Relaxed structures from a DFT study of a free-standing (010) film of 8 cation layers cut from polar orthorhombic (Pca21) ZrO2; polar axis c, with 2 H2O taken up on each face per 27 Å² cell

They can include metastable forms, forms that only their symmetry keeps from distorting, and reference structures, such as a clean host or a free molecule. Many lattices were held, and may come from another functional. Learned potentials proposed many of the starting structures, and made any amorphous part.

A film (8 H, 36 O and 16 Zr atoms), relaxed in r2SCAN+rVV10:
60
Lattice="5.0847 0 0 0 5.2732 0 0 0 36" pbc="T T F"
H 2.486 3.713 6.99
H 5.028 4.196 6.99
H 3.588 0.226 7.822
H 1.045 2.41 7.823
O 2.198 3.528 7.888
O 4.74 4.381 7.888
O 2.882 0.894 8.026
O 0.339 1.741 8.025
Zr 1.249 0.061 9.119
Zr 3.791 2.575 9.119
O 0.045 3.747 10.258
O 2.587 4.163 10.259
O 5.056 1.136 10.464
O 2.514 1.501 10.465
Zr 1.294 2.76 11.589
Zr 3.837 5.15 11.589
O 3.052 3.365 12.61
O 0.51 4.545 12.609
O 3.007 0.746 13.231
O 0.465 1.891 13.23
Zr 1.24 0.153 14.277
Zr 3.782 2.485 14.277
O 5.069 3.843 15.283
O 2.526 4.067 15.283
O 5.068 1.211 15.643
O 2.525 1.426 15.643
Zr 1.247 2.795 16.65
Zr 3.789 5.116 16.649
O 3.07 3.344 17.655
O 0.528 4.566 17.655
O 3.07 0.708 18.345
O 0.528 1.929 18.345
Zr 1.247 0.158 19.351
Zr 3.79 2.479 19.351
O 5.068 3.847 20.357
O 2.526 4.063 20.357
O 5.069 1.206 20.718
O 2.527 1.431 20.718
Zr 1.241 2.789 21.723
Zr 3.783 5.121 21.723
O 3.008 3.382 22.769
O 0.466 4.527 22.77
O 3.054 0.729 23.391
O 0.511 1.908 23.391
Zr 1.296 0.124 24.411
Zr 3.838 2.514 24.411
O 5.058 3.773 25.536
O 2.516 4.137 25.536
O 0.046 1.111 25.742
O 2.588 1.527 25.742
Zr 1.25 2.698 26.882
Zr 3.793 5.212 26.881
O 2.883 3.532 27.975
O 0.341 4.379 27.974
O 2.199 0.892 28.112
O 4.741 1.745 28.112
H 3.589 2.863 28.178
H 1.047 5.048 28.177
H 2.487 1.077 29.01
H 5.03 1.56 29.01

A film (8 H, 36 O and 16 Zr atoms), relaxed in r2SCAN+rVV10:
60
Lattice="5.0847 0 0 0 5.2732 0 0 0 35.8" pbc="T T F"
H 2.475 3.71 6.991
H 5.018 4.198 6.991
H 3.578 0.226 7.822
H 1.035 2.409 7.823
O 2.189 3.528 7.891
O 4.732 4.381 7.89
O 2.871 0.895 8.021
O 0.329 1.74 8.022
Zr 1.241 0.06 9.118
Zr 3.783 2.574 9.118
O 0.037 3.744 10.26
O 2.579 4.163 10.26
O 5.05 1.134 10.464
O 2.508 1.499 10.463
Zr 1.289 2.759 11.59
Zr 3.832 5.147 11.59
O 3.05 3.361 12.609
O 0.507 4.544 12.61
O 3.005 0.743 13.233
O 0.462 1.889 13.233
Zr 1.236 0.151 14.278
Zr 3.778 2.482 14.278
O 5.066 3.842 15.28
O 2.523 4.063 15.28
O 5.065 1.211 15.645
O 2.523 1.42 15.646
Zr 1.246 2.794 16.647
Zr 3.789 5.111 16.647
O 3.082 3.334 17.645
O 0.539 4.57 17.645
O 3.078 0.7 18.349
O 0.535 1.931 18.349
Zr 1.242 0.159 19.349
Zr 3.784 2.473 19.349
O 5.063 3.858 20.334
O 2.521 4.048 20.334
O 5.063 1.223 20.722
O 2.52 1.409 20.723
Zr 1.244 2.797 21.707
Zr 3.786 5.109 21.707
O 3.102 3.325 22.691
O 0.56 4.581 22.691
O 3.097 0.688 23.425
O 0.555 1.945 23.424
Zr 1.236 0.156 24.411
Zr 3.779 2.479 24.412
O 5.045 3.899 25.385
O 2.502 4.008 25.385
O 5.058 1.261 25.787
O 2.515 1.374 25.787
Zr 1.232 2.771 26.749
Zr 3.774 5.136 26.749
O 3.183 3.283 27.635
O 0.64 4.624 27.636
O 3.521 0.664 28.565
O 0.978 1.973 28.566
H 3.31 3.122 28.575
H 0.765 4.782 28.576
H 2.65 1.03 28.809
H 0.108 1.605 28.809

A film (8 H, 36 O and 16 Zr atoms), relaxed in r2SCAN+rVV10:
60
Lattice="5.0847 0 0 0 5.2732 0 0 0 35.6" pbc="T T F"
H 2.656 3.667 6.982
H 0.114 4.242 6.981
H 3.314 0.49 7.213
H 0.771 2.145 7.213
O 3.527 3.301 7.225
O 0.984 4.608 7.225
O 3.189 0.648 8.153
O 0.646 1.988 8.153
Zr 1.24 0.135 9.041
Zr 3.782 2.501 9.04
O 5.065 3.897 10.005
O 2.523 4.012 10.005
O 5.053 1.262 10.406
O 2.511 1.374 10.406
Zr 1.244 2.793 11.381
Zr 3.787 5.116 11.381
O 3.104 3.327 12.37
O 0.561 4.582 12.37
O 3.108 0.691 13.101
O 0.565 1.944 13.101
Zr 1.252 0.162 14.088
Zr 3.795 2.474 14.088
O 5.073 3.862 15.074
O 2.53 4.047 15.073
O 5.072 1.224 15.463
O 2.53 1.411 15.463
Zr 1.252 2.799 16.448
Zr 3.795 5.11 16.448
O 3.097 3.333 17.443
O 0.554 4.575 17.443
O 3.097 0.697 18.159
O 0.555 1.939 18.158
Zr 1.252 0.162 19.153
Zr 3.795 2.474 19.153
O 5.073 3.861 20.139
O 2.53 4.048 20.138
O 5.073 1.225 20.528
O 2.53 1.411 20.528
Zr 1.253 2.799 21.513
Zr 3.795 5.111 21.513
O 3.108 3.328 22.499
O 0.566 4.581 22.5
O 3.104 0.69 23.231
O 0.562 1.946 23.231
Zr 1.245 0.156 24.22
Zr 3.787 2.48 24.22
O 5.053 3.899 25.194
O 2.511 4.01 25.194
O 5.066 1.261 25.595
O 2.524 1.375 25.595
Zr 1.24 2.772 26.559
Zr 3.783 5.138 26.559
O 3.19 3.285 27.447
O 0.647 4.624 27.447
O 3.528 0.665 28.374
O 0.986 1.971 28.374
H 3.315 3.128 28.387
H 0.773 4.784 28.386
H 2.657 1.031 28.618
H 0.115 1.606 28.619
